Computed values

At the LDA + Landauer transport level, Mn at the Σ5 (001) twist grain boundary in fcc Cu (substituting for Cu, 1.56 solute atoms per nm²) (remark: the same calculation in r2SCAN missed its lab check on pure metals' clean boundaries; what a magnetic solute adds depends strongly on the functional; may not be converged) shows a specific resistance added to the clean boundary's of 0.066 fΩ m², a specific resistance of 0.226 fΩ m², a mean electron reflection probability of 20.1 % and a Landauer conductance per area of 0.8878 ×10¹⁵ S/m².

At the r2SCAN + Landauer transport level, the oxygen-containing Σ = 5 (001) twist boundary in face-centred cubic Ir (on Ir sites, solute coverage 1.35 atoms/nm²) (remark: this method missed its lab check on pure metals' clean boundaries; may not be converged) shows a specific resistance added to the clean boundary's of 0.075 fΩ m², a specific resistance of 0.679 fΩ m², a mean electron reflection probability of 57.9 % and a Landauer conductance per area of 0.8533 ×10¹⁵ S/m².

According to r2SCAN + Landauer transport, Ti substituting for Ni at the Σ3 (111)[1-10] symmetric tilt grain boundary in CsCl-type NiAl (7.04 solute atoms per nm²) (remark: this method missed its lab check on pure metals' clean boundaries; the solute changed the boundary's structure; may not be converged) has a specific resistance added to the clean boundary's of 2.91 fΩ m², a specific resistance of 3.61 fΩ m², a mean electron reflection probability of 79.6 % and a Landauer conductance per area of 0.2204 ×10¹⁵ S/m².

According to PBEsol + Landauer transport, Si at the Σ9 (221)[1-10] symmetric tilt grain boundary in bcc W (on W sites, solute coverage 1.11 atoms/nm²) (remark: the same calculation in r2SCAN missed its lab check on pure metals' clean boundaries; may not be converged) has a specific resistance added to the clean boundary's of 0.1 fΩ m², a specific resistance of 1.78 fΩ m², a mean electron reflection probability of 62.0 % and a Landauer conductance per area of 0.3487 ×10¹⁵ S/m².

According to LAK + Landauer transport, O at the Σ5 (310)[001] symmetric tilt grain boundary in fcc Al (interstitial, 0.99 solute atoms per nm²) (remark: the same calculation in r2SCAN missed its lab check on pure metals' clean boundaries; may not be converged) has a specific resistance added to the clean boundary's of 0.064 fΩ m², a specific resistance of 0.414 fΩ m², a mean electron reflection probability of 36.9 % and a Landauer conductance per area of 0.8899 ×10¹⁵ S/m².

According to PBEsol + Landauer transport, Al substituting for Ni at the (111) twin boundary in MnP-type NiSi (2.63 solute atoms per nm²) (remark: the same calculation in r2SCAN missed its lab check on pure metals' clean boundaries; the solute changed the boundary's structure; may not be converged) has a specific resistance added to the clean boundary's of -0.19 fΩ m², a specific resistance of 1.28 fΩ m², a mean electron reflection probability of 44.3 % and a Landauer conductance per area of 0.3459 ×10¹⁵ S/m².

According to r2SCAN + Landauer transport, Ag at the (10-13)[1-210] symmetric tilt grain boundary in hcp Ru (on Ru sites, solute coverage 4.5 atoms/nm²) (remark: this method missed its lab check on pure metals' clean boundaries; may not be converged) has a specific resistance added to the clean boundary's of 0.2 fΩ m², a specific resistance of 0.519 fΩ m², a mean electron reflection probability of 47.7 % and a Landauer conductance per area of 0.9202 ×10¹⁵ S/m².

According to r2SCAN + Landauer transport, Cl substituted for Si at the (101) twin boundary in TiSi2 (C54 structure) (1.24 solutes/nm², a < b < c setting) (remark: this method missed its lab check on pure metals' clean boundaries; the solute hardly binds there; the solute's site lies off the boundary plane; may not be converged) has a specific resistance added to the clean boundary's of 0.144 fΩ m², a specific resistance of 1.13 fΩ m², a mean electron reflection probability of 42.0 % and a Landauer conductance per area of 0.3730 ×10¹⁵ S/m².

At the PBEsol + Landauer transport level, Zn substituting for Sc at the Σ5 (310)[001] symmetric tilt grain boundary in L12 Al3Sc (0.95 solute atoms per nm²) (remark: the same calculation in r2SCAN missed its lab check on pure metals' clean boundaries; may not be converged) shows a specific resistance added to the clean boundary's of -0.040 fΩ m², a specific resistance of 1.72 fΩ m², a mean electron reflection probability of 50.0 % and a Landauer conductance per area of 0.2908 ×10¹⁵ S/m².

At the PBEsol + Landauer transport level, substitutional Co on the Al site at the Σ7(321)[-111] symmetric tilt grain boundary in CsCl-type RuAl (solute concentration per unit boundary area: 1.0 nm⁻²) (remark: the same calculation in r2SCAN missed its lab check on pure metals' clean boundaries; what a magnetic solute adds depends strongly on the functional; may not be converged) shows a specific resistance added to the clean boundary's of -0.050 fΩ m², a specific resistance of 1.02 fΩ m², a mean electron reflection probability of 58.3 % and a Landauer conductance per area of 0.5704 ×10¹⁵ S/m².